Q: What does GFN1-xTB (tight binding) give for Al₄P₃As (Pmm2)?
A: The energy relative to the Amm2 ordering is -2.116 meV per atom.

Task: estimate the PET-MAD-S 1.6 (machine-learned potential) result for KLaTi2O6 (Fm-3m) (remark: doubtful).
Answer: energy relative to the Amm2 ordering 43.88 meV per atom

Task: estimate the r2SCAN result for ScInN₂ (Cmmm).
Answer: energy relative to the Amm2 ordering 5.988 meV per atom

Q: What does LDA give for BaSrZr₂O₆ (P4/mmm) (remark: doubtful: it includes the strain energy of another functional's geometry)?
A: The energy relative to the Amm2 ordering is 2.753 meV per atom.